Calculated properties

Calculations on HgCl2 in solid form (crystalline molecular solid, Pnma symmetry, primitive-cell Z = 4) with rev-vdW-DF2 yield a mean Hg–Cl bond distance of 2.329 angstrom, a closest approach of chlorine atoms in different molecules of 3.25 angstrom and a closest intermolecular Hg···Cl contact of 3.35 angstrom.